Computed values

Q: What does HSE give for a (001) slab of tetragonal TiPd4 in I4/m (7.7 Å slab)?
A: The work function Φ is 4.59 eV.

Q: What does HISS give for a (11-20) slab of hexagonal ZrCuSn in P-6m2 (8.8 Å slab)?
A: The work function Φ is 4.34 eV.

Q: What does r²SCAN give for the (100) surface of YZnGa3 in I4mm (10.4 Å film)?
A: The work function Φ is 4.13 eV.

Task: estimate the GGA-PBEsol result for a (100) slab of tetragonal InBi3Te4 in I4/mmm (6.4 Å slab).
Answer: work function Φ 3.94 eV

Q: What does r²SCAN give for a (11-20) slab of rhombohedral CaMgAu2 in R-3m (7.0 Å slab)?
A: The work function Φ is 3.08 eV.

Task: estimate the r²SCAN+SOC result for a (010) slab of orthorhombic Nb5Al in Cmmm (20.4 Å slab).
Answer: work function Φ 4.79 eV

Q: What does r²SCAN give for a (11-20) slab of rhombohedral Au2In2SnBi in R3m (6.9 Å slab)?
A: The work function Φ is 4.30 eV.

Q: What does HSE give for a (100) slab of tetragonal MgLaIrGe2 in I-4m2 (6.2 Å slab)?
A: The work function Φ is 3.59 eV.

Task: estimate the GGA-PBEsol result for a (001) slab of monoclinic In6GaBi2 in C2/m (7.9 Å slab).
Answer: work function Φ 3.73 eV

Q: What does r²SCAN+SOC give for the (110) surface of Zr2NbBi in P4/mmm (7.8 Å film)?
A: The work function Φ is 4.04 eV.

Task: estimate the rVV10 result for a (110) slab of orthorhombic AuCu2Zn in Pmm2 (10.8 Å slab).
Answer: work function Φ 5.05 eV

Task: estimate the GGA-PBEsol result for a (100) slab of tetragonal HfNi2Si2 in I4/mmm (3.7 Å slab).
Answer: work function Φ 4.48 eV

Q: What does r²SCAN+D3(BJ) give for a (11-20) slab of hexagonal Nb4AlC2As in P-6m2 (4.8 Å slab)?
A: The work function Φ is 3.85 eV.

Task: estimate the HSE12s result for a (10-10) slab of hexagonal Al5Si in P-62m (16.9 Å slab).
Answer: work function Φ 4.12 eV

Q: What does r²SCAN give for the (110) surface of HfPdCuGa in F-43m (6.6 Å film)?
A: The work function Φ is 4.28 eV.

Q: What does GGA-PBEsol give for a (001) slab of orthorhombic V3W in Cmcm (4.3 Å slab)?
A: The work function Φ is 4.78 eV.

Q: What does HSE give for a (010) slab of orthorhombic W3CrB4 in Imm2 (7.7 Å slab) (remark: doubtful)?
A: The work function Φ is 4.64 eV.

Q: What does HSE give for a (110) slab of tetragonal LaScPd2 in P4/mmm (11.9 Å slab)?
A: The work function Φ is 2.91 eV.

Q: What does r²SCAN give for a (010) slab of monoclinic Sc3TeSe in P2_1/m (5.8 Å slab) (remark: doubtful: the cell's symmetry or starting geometry may have kept it from a lower structure)?
A: The work function Φ is 3.23 eV.

Q: What does OFR2 give for a two-dimensional structure of monoclinic GeC in P2/m (1-layer)?
A: The work function Φ is 4.30 eV.

Task: estimate the HSE result for a (100) film of BaAgCuSb2 (about 7 Å thick (on the ordered crystal's own axes), with Li for the outermost Cu).
Answer: work function Φ 3.98 eV

Q: What does HSE give for the (10-10) surface of La3PdGa3Ge2 in P-62m (12.5 Å film)?
A: The work function Φ is 2.53 eV.

Task: estimate the r²SCAN result for a (0001) slab of rhombohedral Fe3Pt in R-3m (4.3 Å slab).
Answer: work function Φ 4.20 eV

Task: estimate the GAM result for the (010) surface of TiWNi2Si2 in P21/m (9.0 Å film).
Answer: work function Φ 4.49 eV